Simulation summary

formula  space group  case  method  remark  result
amorphous Ga2O3  -  O atom (bonded to 3 Ga; 2.57 Å from the defect) at interstitial H (charge +1; as a hydroxyl; nearest metals Ga at 2.4 Å, Ga at 2.5 Å, Ga at 2.6 Å, Ga at 2.6 Å and Ga at 2.7 Å)  LAK on r2SCAN geometries  such values missed their lab check; a learned potential made the glass  ¹⁷O quadrupolar coupling constant C_Q 6.30 MHz
amorphous InGaZnO4 with a low mass density of 5.24 g cm⁻³  -  In atom (bonded to 6 O; 3.94 Å from the defect) at an O vacancy (charge 0; the missing O was bonded to 2 In and 1 Ga; nearest metals In at 2.4 Å, In at 2.5 Å, Ga at 3.1 Å, Ga at 3.4 Å and In at 3.5 Å)  r2SCAN  not checked against measurements; a learned potential made the glass; with the core hole its sign may differ  In 1s binding energy shift in the initial-state approximation, relative to the In mean in the pristine film 0.12 eV; initial-state chemical shift of the In 1s XPS binding energy from the same atom's defect-free value 0.11 eV
3-atom Ru cluster on clean Ge(100), p(2×2) asymmetric-dimer reconstruction  -  lowest form found, including any reaction with the surface  rev-vdW-DF2  the same calculation in r2SCAN+rVV10 missed its lab check; may include a change of the surface itself; an atom lies within the surface; it reacts with the surface, and a lower structure may well be missing  E_f/atom, referenced to the bulk metal 0.48 eV; E_bind per atom, free-atom reference (positive = stable) 6.68 eV
W(cyclo[CCHCHCHCHCH]) adsorbed on Si-terminated tetragonal WSi2(112)  -  -  rev-vdW-DF2  this method missed its lab check  reaction energy of formation from solid tungsten, gaseous CH4 and gaseous H2 5.34 eV
In-Zn-O in the amorphous phase (In:Zn at. ratio 1:3)  -  O atom (neighbours Zn at 1.95 Å (which has 4 O), Zn at 2.00 Å (4 O), Zn at 2.02 Å (4 O), Zn at 2.12 Å (3 O); 3.7 Å from the defect) at an O vacancy (charge 0; the missing O was bonded to 2 In and 2 Zn; nearest metals In at 1.4 Å, Zn at 2.1 Å, In at 2.7 Å, Zn at 3.2 Å and Zn at 3.3 Å), 1 eV broadening, energy scale calibrated to ZnO's measured peak  LAK with a full core hole on r2SCAN geometries  such values missed their lab check; a learned potential made the glass; includes a lasting rearrangement of the glass  photon energy at which the O K-edge absorption cross section first reaches 0.25 Mb 531.79 eV; intensity-weighted mean energy of the O K-edge absorption (528–548 eV) 538.12 eV; O K-edge XAS peak position (1st of 2 peaks) 535.5 eV; O K-edge XAS peak position (peak 2 of 2) 543.7 eV
a-Al2O3 with OH coverage of 7.2 nm⁻²  -  surface O atom (bonded to 2 Al, and to N of the adsorbate; 2.4 Å below the adsorbate-free surface's top heavy atom) beside intact adsorbed NH, coverage 0.90 per nm²  r2SCAN ΔSCF on r2SCAN+rVV10 geometries  one small patch, and a learned potential made the glass; the surface is metastable, as it has a lower form; at best metastable, as a reacted form is lower; a bond of the surface opens  O 1s binding energy (referenced to the vacuum level of the adsorbate-free surface, calibrated to one measured line) 537.69 eV; O 1s core-level shift with respect to the substrate line 1.66 eV; initial-state O 1s chemical shift referenced to the substrate signal 1.59 eV; final-state contribution to the O 1s core-level shift relative to the substrate peak 0.07 eV
Ga-Zn-O in the amorphous phase (Ga:Zn at. ratio 1:1)  -  Zn atom (bonded to 4 O; 3.98 Å from the defect) at interstitial H (charge -1; as H on metal; nearest metals Zn at 1.7 Å, Zn at 1.9 Å, Ga at 2.4 Å, Ga at 3.2 Å and Zn at 3.3 Å)  HSE06 on r2SCAN geometries  such values missed their lab check; a learned potential made the glass; usually not the lowest form at this charge  ⁶⁷Zn NQCC (C_Q) 5.3 MHz
Pd-terminated Fe2P-type Pd2Si(11-20) with a flat, clean surface  -  cut with its top layer 0.44 Å above the next (Pd) layer, primitive surface cell  r2SCAN  not checked against measurements  electron interband reflection coefficient 0.17
W  No. 229  chromium replacing tungsten at the pure screw (1/2)⟨111⟩ dislocation, Burgers vector 1/2⟨111⟩, line along ⟨111⟩, one defect per 8.2 Å of line  PBEsol  -  dNN(Cr) in the bulk 2.7 Å; Löwdin charge of Cr in the bulk 0.35 e
cubic BAs  -  La replacing B, neutral, La relaxed off the site, 1e20 defects/cm³  r2SCAN + T-matrix and Boltzmann transport  this method missed its lab check; rough, as an atom is too loosely held to be harmonic; its structure depends on the supercell's size  phonon thermal conductivity degradation (T = 300 K) 95 %; increase in thermal resistivity at 300 K 13 m K/kW
monoclinic (P21/c) HfO2 with Ti on 12.5% of the cation sites  -  stress-free, one quasi-random Hf28Ti4O64 cell  r2SCAN+rVV10  -  mean atomic charge of Ti from Bader analysis 2.35 e; mean atomic charge of Hf from Bader analysis 2.72 e; mean atomic charge of O from Bader analysis -1.34 e
180° domain wall parallel to (31-40) in GaN (wurtzite, P6_3mc)  -  an IDB* with a kink every 3½ cells, whose step moves those kinks, at -3% biaxial strain across the polar axis  r2SCAN+rVV10  -  average length of the bonds formed by Ga within a ferroelectric domain 1.915 Å; lav(Ga), domain wall 1.906 Å; ⟨d(Ga)⟩, saddle point of wall motion 1.904 Å
gas-phase reaction CuCl(PMe3) → CuCl + PMe3  -  -  PBE0-D3(BJ)  this method missed its lab check  bond dissociation enthalpy, ΔH_298 222.8 kJ mol⁻¹; reaction entropy at a temperature of 298 K and a pressure of 1 bar 149 J/(mol K)
monoclinic HfO2  P21/c  interstitial H, net spin 1 μB at charge 0 and 0 μB at charge -1  DD-r2SCAN + one-dimensional multiphonon theory with HSE06 coupling  one charge is never the lowest (negative U); depends on where the coupling is taken; such values missed their lab check badly, and real capture can be far faster  direct multiphonon electron capture cross-section at 300 K, charge state 0 1.5e-18 cm²
interstitial O at the coincidence interface of Al3Sc(111) with two sheets of graphene  -  one solute atom per 0.87 nm², matched at 3:16 surface cells, rotated by 30°, graphene strained by 1.8% and 1.8%  r2SCAN+rVV10  not checked against measurements; an idealized interface, with no sites tried inside the graphene  E_seg^FS, interstitial solute from bulk Al3Sc to the Al3Sc fracture surface (negative = bound) -1.64 eV
Cu  Fm-3m  Cu migration by the vacancy mechanism, path: a nearest-neighbour hop  PBEsol  this method missed its lab check  lowest principal value of the elastic dipole difference, saddle point minus orientation-averaged ground state (positive = expansive) -0.7 eV; second-largest eigenvalue of the migration dipole tensor P_sad − ⟨Pgs⟩, ground state averaged over its orientations, positive sign for dilation -0.1 eV; ΔP_max, largest principal elastic dipole of the transition state after subtracting the orientation-averaged ground-state dipole (positive for dilatation of the crystal) 5.7 eV